First-principles data

formula	symmetry	system	theory	remark	result
NiOCl	-	two-dimensional crystal	PBE	-	near-Fermi-level density of states (DOS, window half-width ≈ 0.2 eV) 0.770 states/eV per atom
Ta5N6	P6_3/mcm	+1.6% uniaxial strain parallel to [11-20]	RPBE	doubtful	near-Fermi-level density of states (DOS, window half-width ≈ 0.4 eV) 0.278 states/eV per atom
Al3B5N8	Pmm2	at 1 gigapascals	GLLB-SC	-	calculated band gap 5.98 eV
NbTiS4	P2_1/c	-	PET-OMat-S (machine-learned potential)	-	compression modulus 68 GPa
TeMoO6	P4/mbm	at 15 gigapascals	HSE06@PBE	-	calculated band gap 2.41 eV
Ni6MnNb2As4	Pmn2_1	-	PBE	-	lattice parameter a 3.641 Å; b lattice parameter 9.218 Å; cell parameter along the c axis 10.61 Å
YLaB6C6	R3m	-	rev-vdW-DF2	doubtful: it includes the strain energy of another functional's geometry	E_f -0.10 eV atom⁻¹
GaNa2BC2	P-6m2	-	PBEsol	-	near-Fermi-level density of states (DOS, window half-width ≈ 0.2 eV) 0.144 states/eV per atom